2H-AlN, complex formed by Al-site Mg and Al-site Ga, charge 0, spin 1/2, about Cs symmetry, nucleus: N with 4 Al at 1.89 to 1.90 Å, 2.9 Å from the atom with the most spin, mean of 2 alike by r²SCAN on HSE06 geometries => e²Qq/h (¹⁴N) 0.33 MHz, Voronoi spin population of the atom 0.057 electrons